r²SCAN+U+rVV10 gives RbV2Br6 (space group C2/m) a magnitude of the V quadrupole coupling constant of 4.10 MHz and a highest V NQR frequency of 0.878 MHz.